Computed values

Q: What does r2SCAN+rVV10 give for H₂S/a-SiO₂ (4.1 F nm⁻²) (coverage 0.69 per nm², intact) (remark: one small patch, and a learned potential made the glass; the surface is metastable, as it has a lower form)?
A: The shortest nonbonded S···O distance between adsorbate S and surface O is 3.14 angstrom and the largest change in S-H bond length on adsorption is 0.001 angstrom.